Calculated properties

| Crystal | Theory | Remark | Result |
|---|---|---|---|
| largely disordered Hf3La on top of HfO2, with 4.5 O/nm² at the interface | r2SCAN with HSE06 band edges | a learned potential made the glass; doubtful | Schottky barrier to the valence band 4.675 eV |
| crystalline TiAlN2 on top of HfSiO4, with 4.5 O/nm² at the interface | r2SCAN with HSE06 band edges | a learned potential made the glass; doubtful | Schottky barrier to the valence band 3.766 eV |
| largely disordered AgNi on amorphous HfO2 | r2SCAN with HSE06 band edges | a learned potential made the glass; doubtful | Schottky barrier to the valence band 3.684 eV |
| 4H-SiC channel with a B2Hf2O7 dielectric | r2SCAN with hybrid band edges | a learned potential made the glass | VBO (hole barrier) 2.45 eV |
| largely disordered Al3Ir on amorphous HfO2 with 2 O/nm² between them | r2SCAN with HSE06 band edges | a learned potential made the glass; doubtful | Schottky barrier to the valence band 4.394 eV |
| crystalline TaTi on top of ZrO2, with 7 O/nm² at the interface | r2SCAN with HSE06 band edges | a learned potential made the glass; doubtful | Schottky barrier to the valence band 4.007 eV |
| crystalline HfTiN2 on top of Al2O3 | r2SCAN with HSE06 band edges | a learned potential made the glass; doubtful | Schottky barrier to the valence band 5.232 eV |
| amorphous Ga0.7Al0.3O0.91N0.39 on GaN | r2SCAN with hybrid band edges | a learned potential made the glass | VBO (hole barrier) 0.158 eV |
| Hf3Mo on amorphous HfO2 | r2SCAN with HSE06 band edges | a learned potential made the glass; doubtful | Schottky barrier to the valence band 4.36 eV |
| crystalline Mo3TaN4 on top of HfSiO4, with 7 O/nm² at the interface | r2SCAN with HSE06 band edges | a learned potential made the glass; doubtful | Schottky barrier to the valence band 3.018 eV |
| Ir3Pt on top of HfO2 | r2SCAN with HSE06 band edges | a learned potential made the glass; doubtful | Schottky barrier to the valence band 2.966 eV |
| TiW on amorphous HfO2 | r2SCAN with HSE06 band edges | a learned potential made the glass; doubtful | Schottky barrier to the valence band 4.222 eV |
| crystalline IrRu on top of Al2O3, with 4.5 O/nm² at the interface | r2SCAN with HSE06 band edges | a learned potential made the glass; doubtful | Schottky barrier to the valence band 2.679 eV |
| Ni on top of HfSiO4 | r2SCAN with HSE06 band edges | a learned potential made the glass; doubtful | Schottky barrier to the valence band 4.324 eV |
| crystalline HfRe on top of HfO2, with 2 O/nm² at the interface | r2SCAN with HSE06 band edges | a learned potential made the glass; doubtful | Schottky barrier to the valence band 4.15 eV |
| 4H-SiC channel with a Ta0.6Ge0.4O2.3 dielectric | r2SCAN with hybrid band edges | a learned potential made the glass | VBO (hole barrier) 2.49 eV |